Calculated properties

Within LDA, tetragonal ZrS₂ in P4₂/nmc, #137 (remark: doubtful: it includes the strain energy of another functional's geometry) is found to have a formation enthalpy of -1.54 eV atom⁻¹. Experimentally, ZrS2 (hexagonal, P-3m1) has a formation enthalpy of -577.4 kJ/mol (298 K).